First-principles data

We ran GGA-PBEsol on the band of the O-H stretch of OH bonded to Si (mixed with the O-H stretch of OH bonded to B and Hf; 2 modes per cell) at the reacting site after the step B-O-H* + HfCl4 → B-O-HfCl3* + HCl (earlier: BCl3 binds at O-H and loses Cl as HCl, then H2O replaces the grafted group's Cl with OH, releasing HCl (twice)) on α-cristobalite SiO2(101) slab bearing 4.9 single silanols (≡Si-OH) per square nanometer of surface (1.6 nm² cell) (remark: such values missed their lab check in r2SCAN+rVV10; the product may have lower forms) and found that its harmonic freq. (intensity-weighted avg.) is 3629 cm-1.
We ran rev-vdW-DF2 on the band of the skeletal bend at C bonded to O and Ru (mixed with the skeletal bend at Ru bonded to C and 9 Ru; 2 modes per cell) at the reacting site before the step W(CO)5* → W(CO)4* + CO* (earlier: W(CO)6 dissociates at its bond to CO) on Ru(0001) with no preadsorbed species (1.0 nm² cell) (remark: such values missed their lab check in r2SCAN+rVV10) and found that its harmonic freq. (intensity-weighted avg.) is 410 cm-1.
When a gain peak (mostly the twist of CH2 bonded to two C) in the infrared difference spectrum (after less before, reacting groups only, field normal to the surface, 20 cm-1 line width) of the step Si-H* + Ru(EtCp)(dmpd) → Si-Ru(EtCp)* + Hdmpd (dmpd = 2,4-dimethylpentadienyl) on Si(100)-(2×1):H with one H bonded to each Si of every dimer (1.2 nm² cell) is calculated with r²SCAN+rVV10 (remark: the product may have lower forms), the harmonic wavenumber is 1279 cm-1.
When the band of the bend of OH bonded to Mo and two Zr (the lower in wavenumber of 2 such; one mode per cell) at the reacting site after the step O-H* + MoO2Cl2 → O-MoO2Cl* + HCl on hydroxylated m-ZrO2(001) (7.5 μ-OH per nm²) (1.1 nm² cell) is calculated with r²SCAN+rVV10 (remark: such values missed their lab check in r2SCAN+rVV10; the product may have lower forms; less sure, as it couples to atoms that were held), the harmonic wavenumber is 597 cm-1.
We ran r²SCAN+rVV10 on a loss peak (mostly the wag of CH2 bonded to C and Zn) in the infrared difference spectrum (after less before, reacting groups only, field normal to the surface, 20 cm-1 line width) of the step O-H* + O-ZnEt* → (O)2Zn* + C2H6 (earlier: ZnEt2 binds at O-H and loses Et as C2H6) on amorphous InGaZnO4 with 6.9 OH per nm² (1.2 nm² cell) (remark: such values missed their lab check in r2SCAN+rVV10; one small patch, and a learned potential made the glass; the product may have lower forms) and found that its harmonic wavenumber is 1192 cm-1.
When the nitrogen-nitrogen pair (N_O–N_O) in sapphire (Al2O3) (charge +1, C1 symmetry, local vibrational mode: the only one, mainly a stretch of N-N) is calculated with HSE06 at r²SCAN's lattice (remark: its lab check passed, but had no case like this), the harmonic wavenumber is 1053 cm-1.
When the silicon-titanium pair (Si_Ga–Ti_Ga) in beta-Ga2O3 (charge +1, at a 4-fold site of Ga and a 6-fold site of Ga, Cs symmetry, local vibrational mode: the 3rd highest of 4) is calculated with HSE06 at r²SCAN's lattice (remark: its lab check passed, but had no case like this), the harmonic wavenumber is 869 cm-1.
When a gain peak (mostly the umbrella of CH3 bonded to Si) in the infrared difference spectrum (after less before, reacting groups only, field normal to the surface, 20 cm-1 line width) of the step O-H* + SiMe3(NMe2) → O-SiMe3* + HNMe2 on amorphous HfO2 slab bearing 6.7 OH per square nanometer of surface (1.2 nm² cell) is calculated with r²SCAN+rVV10 (remark: such values missed their lab check in r2SCAN+rVV10; one small patch, and a learned potential made the glass; the product may have lower forms), the harmonic wavenumber is 1269 cm-1.
When the band of the umbrella of CH3 bonded to Ir (one mode per cell) at the reacting site after the step SiMe3* → SiMe2* + Me* (earlier: SiMe3(NMe2) dissociates at its bond to NMe2) on Ir(111) with no preadsorbed species (1.0 nm² cell) is calculated with rev-vdW-DF2 (remark: such values missed their lab check in r2SCAN+rVV10; the product may have lower forms), the harmonic wavenumber is 1152 cm-1.
When the band of the antisymmetric C-H stretch of CH3 bonded to N (mixed with the symmetric C-H stretch of CH3 bonded to N; the 3rd highest in wavenumber of 3 such; one mode per cell) at the reacting site after the step Hf(NMe2)4 → Hf(NMe2)3* + NMe2* on uncovered GaN(10-10) (1.0 nm² cell) is calculated with r²SCAN+rVV10 (remark: the product may have lower forms), the harmonic wavenumber is 2950 cm-1 and the fundamental frequency in the Morse oscillator model is 2819 cm-1.
When the magnesium-nitrogen pair (Mg_Sc–N_O) in cubic Sc2O3 (charge +3, C1 symmetry, local vibrational mode: the highest of 2, mainly a stretch of O-N) is calculated with PBEsol at r²SCAN's lattice (remark: its lab check passed, but had no case like this), the harmonic wavenumber is 1130 cm-1.
We ran r²SCAN+rVV10 on a gain peak (mostly the umbrella of CH3 bonded to Mo and Si) in the infrared difference spectrum (after less before, reacting groups only, field normal to the surface, 20 cm-1 line width) of the step SiHMe3 → SiMe3* + H* on Mo(110) with no preadsorbed species (1.1 nm² cell) (remark: such values missed their lab check in r2SCAN+rVV10; the product may have lower forms) and found that its harmonic wavenumber is 1343 cm-1.
We ran r²SCAN on the silicon-zinc pair (Si_In–Zn_In) in cubic In2O3 (charge 0, C1 symmetry, local vibrational mode: the 3rd highest of 4 found about its light atoms) (remark: its lab check passed, but had no case like this; the structure may be metastable in r2SCAN) and found that its harmonic wavenumber is 748 cm-1, its harmonic frequency with the defect's ²⁸Si replaced by ³⁰Si is 740 cm-1 and its harmonic vibrational frequency with ¹⁸O substituted for ¹⁶O at an O site 1.69 Å from the defect Si atom is 725 cm-1.
We ran r²SCAN+rVV10 on the band of the twist of CH2 bonded to C and Ru (mixed with the rock of CH2 bonded to C and Ru; the lower in wavenumber of 2 such; one mode per cell) at the reacting site after the step Ru(dmbd)(CO)3 → Ru(dmbd)(CO)2* + CO* (dmbd = 2,3-dimethylbutadiene) on bare Al(111) (1.1 nm² cell) (remark: such values missed their lab check in r2SCAN+rVV10; the product may have lower forms) and found that its harmonic wavenumber is 773 cm-1 and its ω_harm (D in place of H) is 576 cm-1.
We ran rev-vdW-DF2 on the band of the N-H stretch of hydrogen-bonded NH2 bonded to Hf and Si (one mode per cell) at the reacting site before the step N-HfCl(NH2)2* + NH3 → N-Hf(NH2)3* + HCl (earlier: HfCl4 binds at N-H and loses Cl as HCl, then NH3 replaces the grafted group's Cl with NH2, releasing HCl (twice)) on β-Si3N4(0001) with 6.0 NH2 and 6.0 NH per nm² (1.5 nm² cell) (remark: such values missed their lab check in r2SCAN+rVV10) and found that its harmonic wavenumber is 3049 cm-1.
When the band of the Si-O stretch of O bonded to three Mg and Si (mixed with the symmetric Mg-O stretch of O bonded to three Mg and Si; one mode per cell) at the reacting site after the step O-H* + SiMe3(NMe2) → O-SiMe3* + HNMe2 on hydroxylated MgO(111), bridging OH density 13.1/nm² (0.9 nm² cell) is calculated with rev-vdW-DF2 (remark: such values missed their lab check in r2SCAN+rVV10; the product may have lower forms), the harmonic wavenumber is 938 cm-1.
When the band of the bend of CH bonded to two C and Co (the 2nd highest in wavenumber of 6 such; one mode per cell) at the reacting site after the step CoCp(CO)2 → Co(C5H5)(CO)* + CO* on Rh(111) with no preadsorbed species (1.0 nm² cell) is calculated with rev-vdW-DF2 (remark: such values missed their lab check in r2SCAN+rVV10; the product may have lower forms), the harmonic wavenumber is 1238 cm-1.
When the germanium-carbon pair (Ge_C–C_i) in cubic C (space group Fd-3m, cubic) (charge +1, C1 but nearly Cs symmetry, local vibrational mode: the highest of 3 found about its light atoms, mainly a stretch of C-C) is calculated with PBEsol at r²SCAN's lattice, the harmonic wavenumber is 1865 cm-1.
When the band of the N-H stretch of hydrogen-bonded NH2 bonded to Al (one mode per cell) at the reacting site before the step N-H* + N-Hf(NH2)3* → (N)2Hf(NH2)2* + NH3 (earlier: HfCl4 binds at N-H and loses Cl as HCl, then NH3 replaces the grafted group's Cl with NH2, releasing HCl (three times)) on AlN(10-10) with NH2 and H coadsorbed one per site on all first-layer Al and N atoms respectively (0.9 nm² cell) is calculated with GGA-PBEsol (remark: another conformer than in r2SCAN+rVV10), the harmonic wavenumber is 3296 cm-1.
We ran RPBE at r²SCAN's lattice on the fluorine-vacancy pair (F_O–V_Hf) in zircon-type HfSiO4 (charge -1, C1 symmetry, local vibrational mode: the 3rd highest of 3 found about its light atoms, in a phonon gap) (remark: its lab check passed, but had no case like this; may lie within the host's longitudinal optical band) and found that its harmonic wavenumber is 701 cm-1.
We ran r²SCAN on Al on Zn's site next to Cu on Zn's site in wurtzite ZnO (space group P63mc) (charge 0, C1 symmetry, local vibrational mode: the 7th highest of 7, in a phonon gap) (remark: its lab check passed, but had no case like this; the structure may be metastable in r2SCAN) and found that its harmonic wavenumber is 311 cm-1.